aqueous equilibrium [MoO3(OH)]⁻ + H3PO4 + H2O ⇌ [MoO2(HPO4)(OH)(H2O)2]⁻, ligand, in any protonation state: phosphate by DLPNO-CCSD(T)/CBS//B3LYP-D4 plus ωB97M-V/SMD solvation with no outer waters (remark: not checked against measurements, and ωB97M-V/SMD's mean absolute error on binding constants is 8.1 log units) -> log10 of the equilibrium constant at 25 °C 0.6
4H-silicon carbide, tin-for-carbon substitution, 4H structure, h site of the C sublattice, 1 × 10^20 charge-neutral defects per cm³ by HSE06 (partly with r2SCAN force constants) + T-matrix and Boltzmann transport (remark: the same calculation in r2SCAN missed its lab check; from a small supercell, whose images affect the defect strongly) -> lattice thermal conductivity at 300 K (perpendicular to c) 155 W/(m K), lattice thermal conductivity at 300 K (along c) 139 W/(m K)